First-principles data

Task: estimate the r²SCAN result for a Hᵢ-Sn(Zn) pair in zincite (ZnO) (total magnetic moment 0 μB for q = +3 and 1 μB for q = +2, metastable configuration at q = +3) (remark: one charge is never the lowest (negative U); the pair isn't bound at some charges; one vibration describes it poorly; from an extrapolated curve; such barriers missed their lab check, and real ones can be far lower).
Answer: classical capture barrier from the configuration-coordinate curves (electron capture at charge +3) 0.00 eV

Q: What does HISS give for interstitial Fe in zinc-blende GaAs in F-43m (net spin 4 μB at charge +2 and 3 μB at charge +1, in a metastable form at charge +1) (remark: from an extrapolated curve; such barriers missed their lab check, and real ones can be far lower)?
A: The classical capture barrier from the configuration-coordinate curves (electron capture at charge +2) is 1.85 eV and the classical capture barrier from the configuration-coordinate curves (hole capture at charge +1) is 0.13 eV.

Q: What does DD-r²SCAN give for F on O's site next to In on Hf's site in monoclinic HfO2 in P21/c (on the O site with 3 Hf neighbours at a mean 2.08 Å, net spin 1 μB at charge -1 and 0 μB at charge -2) (remark: one charge is never the lowest (negative U); it has rearranged away from the named sites; one vibration describes it poorly; from an extrapolated curve; such barriers missed their lab check, and real ones can be far lower)?
A: The classical capture barrier from the configuration-coordinate curves (electron capture at charge -1) is 0.09 eV and the Marcus capture barrier (electron capture at charge -1) is 0.04 eV.

Task: estimate the HISS result for a V(O)-C(Si) pair in alpha-quartz SiO₂ in P3₂21 (total magnetic moment 1 μB for q = +1 and 0 μB for q = 0, metastable configuration at q = 0) (remark: one charge is never the lowest (negative U); one vibration describes it poorly; from an extrapolated curve; such barriers missed their lab check, and real ones can be far lower).
Answer: classical capture barrier from the configuration-coordinate curves (hole capture at charge 0) 0.01 eV

Q: What does HSE give for Ba on Zr's site in monoclinic ZrO2 in P21/c (net spin 1 μB at charge -1 and 0 μB at charge -2) (remark: one charge is never the lowest (negative U); the host also self-traps holes; from an extrapolated curve; such barriers missed their lab check, and real ones can be far lower)?
A: The classical capture barrier from the configuration-coordinate curves (hole capture at charge -2) is 0.02 eV.

Q: What does r²SCAN give for the Nᵢ defect in ZrHfO₄ in Pc (total magnetic moment 0 μB for q = +3 and 1 μB for q = +2, metastable configuration at q = +2) (remark: the carrier changes its orbital on the way; one vibration describes it poorly; the host also self-traps holes; such barriers missed their lab check, and real ones can be far lower)?
A: The classical capture barrier from the configuration-coordinate curves (hole capture at charge +2) is 0.37 eV.

Task: estimate the HISS result for a Sn(Ga)-S(N) pair in hexagonal GaN (total magnetic moment 0 μB for q = +2 and 1 μB for q = +1, metastable configuration at q = +2) (remark: the pair isn't bound at some charges; from an extrapolated curve; such barriers missed their lab check, and real ones can be far lower).
Answer: classical capture barrier from the configuration-coordinate curves (electron capture at charge +2) 0.05 eV, Marcus capture barrier (electron capture at charge +2) 0.05 eV and Marcus capture barrier (hole capture at charge +1) 1.58 eV

Q: What does r²SCAN give for a V(Si)-Ga(Si) pair in 4H-SiC (hexagonal–hexagonal Si site pair, spin magnetic moment per defect of 2 μB at charge -1 and 3 μB at charge -2) (remark: the same atoms are lower as another defect; the spin is unsure; may be a broken-symmetry spin state; the pair isn't bound at some charges; such barriers missed their lab check, and real ones can be far lower)?
A: The classical capture barrier from the configuration-coordinate curves (electron capture at charge -1) is 1.28 eV, the Marcus capture barrier (electron capture at charge -1) is 1.31 eV, the classical capture barrier from the configuration-coordinate curves (hole capture at charge -2) is 1.83 eV and the Marcus capture barrier (hole capture at charge -2) is 1.59 eV.

Q: What does HISS give for a V(N)-V(Al) pair in 2H-AlN (spin state with total moment 1 μB for defect charge -1 and 0 μB for defect charge -2) (remark: a lower electronic state was found; from an extrapolated curve; such barriers missed their lab check, and real ones can be far lower)?
A: The classical capture barrier from the configuration-coordinate curves (hole capture at charge -2) is 0.96 eV.

Task: estimate the DD-r²SCAN result for vanadium (V, which isn't a vacancy) on La's site in hexagonal La2O3 in P-3m1 (net spin 0 μB at charge +2 and 1 μB at charge +1) (remark: from an extrapolated curve; such barriers missed their lab check, and real ones can be far lower).
Answer: classical capture barrier from the configuration-coordinate curves (electron capture at charge +2) 0.61 eV

Task: estimate the HISS result for the Ni(Sn) defect in tetragonal rutile SnO₂ (spin state with total moment 1 μB for defect charge +1 and 0 μB for defect charge 0) (remark: such barriers missed their lab check, and real ones can be far lower).
Answer: classical capture barrier from the configuration-coordinate curves (electron capture at charge +1) 0.76 eV, Marcus capture barrier (electron capture at charge +1) 0.72 eV, classical capture barrier from the configuration-coordinate curves (hole capture at charge 0) 0.00 eV and Marcus capture barrier (hole capture at charge 0) 0.00 eV

Q: What does HISS give for interstitial Ta in alpha-Al2O3 in R-3c (net spin 1 μB at charge 0 and 2 μB at charge -1, in a metastable form at charge 0) (remark: one charge is never the lowest (negative U); the spin is unsure; one vibration describes it poorly; from an extrapolated curve; such barriers missed their lab check, and real ones can be far lower)?
A: The classical capture barrier from the configuration-coordinate curves (electron capture at charge 0) is 0.33 eV and the Marcus capture barrier (electron capture at charge 0) is 0.10 eV.

Task: estimate the DD-r²SCAN result for the Pd(In) defect in cubic In₂O₃ (In site type: 6 × O at mean 2.18 Å, spin polarization 0 μB at q = +1 and 1 μB at q = 0) (remark: the host also self-traps holes; such barriers missed their lab check, and real ones can be far lower).
Answer: classical capture barrier from the configuration-coordinate curves (hole capture at charge 0) 0.41 eV and Marcus capture barrier (hole capture at charge 0) 0.34 eV

Q: What does HSE give for the Mn(Ti) defect in anatase (TiO₂) (spin state with total moment 3 μB for defect charge 0 and 4 μB for defect charge -1) (remark: such barriers missed their lab check, and real ones can be far lower)?
A: The classical capture barrier from the configuration-coordinate curves (electron capture at charge 0) is 0.02 eV and the Marcus capture barrier (electron capture at charge 0) is 0.02 eV.

Q: What does DD-r²SCAN give for an Al(Si)-Al(Si) pair in diamond cubic Si (spin state with total moment 1 μB for defect charge -1 and 0 μB for defect charge -2) (remark: the pair isn't bound at some charges; such barriers missed their lab check, and real ones can be far lower)?
A: The classical capture barrier from the configuration-coordinate curves (electron capture at charge -1) is 0.01 eV, the Marcus capture barrier (electron capture at charge -1) is 0.01 eV and the Marcus capture barrier (hole capture at charge -2) is 0.98 eV.